Simulation summary

crystal  symmetry  system  theory  remark  result
HfCu₂Te₃  C2/m, monoclinic  n-type carriers  r²SCAN+SOC  The undoped crystal's own electrons and holes change the coefficient by 10 μV/K or more up to 10¹⁹ per cm³ at 300 K, up to 10²⁰ at 600 K and up to 10²⁰ at 900 K, and the second set's often at heavier doping and lower temperature too. Those values, of which some even have their sign reversed, hang on the gap, and on giving electrons and holes the same relaxation time. r2SCAN usually makes a gap too narrow. HSE06 gives these bands a gap of 0.41 eV  thermoelectric power at 300 K and a carrier density of 1e+18 cm⁻³ -3 μV/K; thermoelectric power at 300 K and a carrier density of 1e+21 cm⁻³ -19 μV/K
La₂CaC  P-3m1, trigonal  -  r²SCAN  -  Fermi-level DOS projected onto Ca 3d orbitals (per eV per Ca atom) 0.55; Fermi-level DOS projected onto La 5d orbitals (per eV per La atom) 0.81; Fermi-level DOS projected onto La 4f orbitals (per eV per La atom) 0.058; Fermi-level DOS projected onto C 2p orbitals (per eV per C atom) 0.084
CuPd₄Co  P4/mmm, tetragonal  -  r²SCAN+SOC  -  anisotropy constant K 0.93 MJ/m³; E_MAE 0.48 meV per magnetic atom; anisotropy field 5.8 T; dimensionless magnetic hardness (κ) 2.66; theoretical maximum energy product 33 kJ/m³
cubic strontium titanate  Pm-3m, cubic  nickel replacing strontium (NiSr)  r²SCAN with HSE06 band edges  The perfect crystal gains by a distortion that a defect or a carrier set off in another calculation, so it is probably unstable at 0 K, and these numbers are for the undistorted form; this method failed its lab check on such levels  ε(2+/+) − Ev 0.73 eV; Ec − ε(0/-) 0.42 eV